DFT results

In the lab, Cs2O (R-3m) shows a band gap of 2.1 eV (n-type, approximate). According to HSE06@PBE, a (11-20)-oriented cesium oxide surface in R-3m (10.7 Å film) has a calculated band gap of 1.82 eV.
At the HSE level, a (11-20)-oriented ordered LiCl0.5Br0.5 surface in P3m1 (8.0 Å film) shows a calculated band gap of 6.53 eV.